| Compound | Space group | Case | Functional | Remark | Result |
|---|---|---|---|---|---|
| HfZr3Ni2Ge2Si2 | Cm | at 10 GPa | OFR2 | - | density of states within about 0.2 eV of the Fermi level 0.553 states/eV per atom |
| C₅FeO₅ | C2/c | - | DFT-LDA | - | mean electron mass 3.93 electron masses |
| Al₅Cu₃NiPt | P4mm | - | GGA-PBEsol | - | bulk modulus 151 GPa |
| Ga₂SiGeO₆ | P31m | at 6 GPa | r2SCAN meta-GGA | - | mean electron mass 0.36 electron masses |
| B19 RhMo | Pmma | +1% biaxial strain in the (100) plane | SCAN | - | density of states within about 0.2 eV of the Fermi level 0.783 states/eV per atom; mean Fermi velocity 5.055 10⁵ m/s |
| MoSrNO₂ | P4/mmm | - | HSE06 hybrid DFT | - | density of states within about 0.2 eV of the Fermi level 0.162 states/eV per atom |
| Zr₆NbSc | P-6m2 | - | GGA-PBEsol | - | volume 21.8 Å³ per atom |
| Au₂Ni | C2/m | at 8 GPa | MACE-MPA-0 (machine-learned potential) | - | volume 15.0 Å³ per atom |
| Al₂Ge₂TeSe | P2/m | - | rev-vdW-DF2 | - | energy of formation -0.39 eV per atom |
| Fe-langasite Ba₃Fe₃Si₂TaO₁₄ | - | spins 120° order | PBEsol+U | - | net moment 0.00 μB per atom |
| BiAuRb₂Cs₃Sb | R3m | - | HSE06 hybrid DFT | - | computed smallest direct gap 1.478 eV |
| Pd₂Ni₇ | P-62m | - | GGA-PBEsol | - | transverse speed of sound in a polycrystal 1.971 km/s; elastic Debye temperature 293.8 K |
| Al₄CdSb₄Se | R3m | +2.4% uniaxial strain along [11-20] | r2SCAN meta-GGA | - | hole mass (harmonic mean over directions) 0.220 m_e; energy relative to the unstrained cell 3.884 meV/atom; uniaxial stress, positive in tension 1.768 GPa |
| GaNiSc₂ | P4/mmm | - | r2SCAN meta-GGA | - | volume 17.2 Å³ per atom |
| In₃Cu₃Pd₄Ni₂ | P3m1 | at 9 GPa | SCAN | doubtful: the average over energy may be far from the value at the Fermi level itself, and can even change the other way | density of states within about 0.4 eV of the Fermi level 0.484 states/eV per atom |
| TiHfS₄ | I-4 | - | PET-MAD-S 1.6+D3(BJ) (machine-learned potential) | - | bulk modulus 16 GPa |
| Mg3Pd4In2 | P-3m1 | - | GGA-PBEsol | - | bulk modulus 107 GPa |
| VCu3 | P63/mmc | - | r2SCAN meta-GGA | not the ground state | volume 12.4 Å³ per atom |
| Hg₃Cd₄Se₃Te₄ | R3m | - | r2SCAN meta-GGA | - | energy of formation -0.45 eV per atom |
| MgCdS2 | P4/mmm | at 6 GPa | HSE06 hybrid DFT | - | change in volume -6.242 % |
| CuS₂C₂O₆H₆ | P-1 | - | r²SCAN+D3(BJ) | - | net moment 0.06 μB per atom |
| Rb3CrO8 | I-42m | - | SevenNet-0+D3(BJ) (machine-learned potential) | - | elastic constant C44 7.25 GPa; Poisson's ratio (Hill average) 0.345; longitudinal speed of sound in a polycrystal 3.319 km/s; transverse speed of sound in a polycrystal 1.613 km/s; elastic Debye temperature 214.7 K |
| PdRhFe | P4/nmm | - | PBEsol+DMFT | - | largest lasting moment of a d shell in the paramagnet 2.555 μB; largest instantaneous moment of a d shell 2.810 μB |
| Sn₃Ni₂CoPd₆ | C2/m | - | r2SCAN meta-GGA | - | volume 15.2 Å³ per atom |